At the EAM (force field) level, orthorhombic Cu3 Mo1 [No. 59] (in the unit cell of MoNi3) (remark: doubtful: it relaxed to a cell whose proportions differ from the given one's by over 8%; without LO-TO splitting) shows a top optical phonon of 309 cm⁻¹. At the rVV10 level, triclinic Al1 C1 Cl4 Cu1 O1 [No. 2] shows an energy of formation of -1.2 eV per atom.